First-principles data

## trigonal Cd₃STe₂ (P3m1)
HISS results
calculated bandgap: 1.31 eV

## hexagonal Y₂Ni₁₂P₇ (P6̄)
DFT (r2SCAN) results
density of states N(E) averaged over approximately E_F ± 0.4 eV: 0.509 states/eV per atom

## monoclinic Ti₄Co₅Ir₃ (Pm)
hybrid DFT (HSE06) results
remark: doubtful: it relaxed to a cell whose proportions differ from the given one's by over 8%
average volume per atom: 12.8 Å^3/atom

## orthorhombic HfTi₄W (Cmmm)
r2SCAN+SOC results
average volume per atom: 17.9 Å^3/atom